Simulation summary

formula, system, method, r_min(Zn–Cu) measured from the solute [Å], Bader charge of solute Zn [e], Voronoi volume VV of solute Zn [Å³]
Zn at the [-111] Σ13 (431) symmetric tilt grain boundary in fcc Cu, "preferred segregation site, areal solute density 1/0.98 nm⁻²", r2SCAN, 2.52, 0.31, 14.0